First-principles data

Within DFT-PBEsol, TlAgS in P-6m2 is found to have a bulk modulus B of 48 GPa.
Pt<sub>2</sub>CuRu<sub>3</sub>Zr<sub>3</sub>Sc<sub>3</sub> in Imm2 was studied in PET-OMat-S (machine-learned potential), where its bulk modulus B equals 147 GPa.
Na2SnGeI6 in R3 was studied in HISS, where its bulk modulus B equals 7 GPa.
Within DFT-PBEsol, ZnY2O4 in Fd-3m is found to have a bulk modulus B of 129 GPa.
Ag<sub>2</sub>BeBr<sub>4</sub> in I-42m was studied in GFN1-xTB (tight binding), where its bulk modulus B equals 18 GPa.
Within DFT-r2SCAN, ordered Hf<sub>0.5</sub>Zr<sub>0.5</sub>O<sub>2</sub> in Cmmm is found to have a bulk modulus B of 224 GPa.
Within MACE-MPA-0 (machine-learned potential), WMo<sub>5</sub>H<sub>6</sub> in P-62m is found to have a bulk modulus B of 311 GPa.
Within DFT-PBEsol, antiperovskite SnY<sub>3</sub>C is found to have a bulk modulus B of 89 GPa.